Calculated properties

monoclinic MoCu2Te5 in P2, No. 3 / r2SCAN+rVV10 / density 5.94 g/cm³ / energy above competing phases 71 meV/atom / cohesive energy 3.43 eV/atom
orthorhombic Co2MnAs in Cmcm, No. 63 / DFT (r2SCAN) / bulk modulus 126 GPa
triclinic Mo2CrFe3O12 in P-1, No. 2 / r2SCAN+U / shear modulus 57 GPa / Young's modulus 148 GPa
CsAu in P63/mmc, (10-10) surface / DFT (r2SCAN) / surface energy 0.09 J/m2
orthorhombic ZnRhYSi in Pnnm, No. 58 / DFT (r2SCAN) / energy of formation -0.79 eV/atom
Nb3Te in Pm-3n / r2SCAN+DMFT at 600 K with a fixed double counting, paramagnetic / paramagnet's gap by DMFT 0.0 eV / mass enhancement by DMFT 1.08 / electronic heat capacity coefficient γ by DMFT, per formula unit 5.5 mJ/(mol K²) / instantaneous local moment by DMFT 1.72 μB / lasting local moment by DMFT 0.10 μB; vs experiment: band gap = 0 eV (A15, a metal, no gap)
triclinic Cd5TiK in P-1, No. 2 / DFT (r2SCAN) / volume 25.1 Å³/atom
Sc2MoFe3 in P63/mmc / DFT (r2SCAN) / density 6.36 g/cm³ / energy above competing phases 78 meV/atom / cohesive energy 4.66 eV/atom / states at Fermi level 0.86 per eV per atom
monoclinic Cu7O3 in C2/c, No. 15 / DFT (r2SCAN) (remark: the magnetic order is undecided) / net moment 0.01 μB/atom
Al2HfTe5 in P-1 / r2SCAN+rVV10 / volume 34.0 Å³/atom
monoclinic IrOsTi3 in C2/m, No. 12 / DFT (r2SCAN) / shear modulus 107 GPa / Young's modulus 277 GPa
NaAgF2 in R-3m, (10-14) surface / DFT (r2SCAN) / surface energy 0.35 J/m2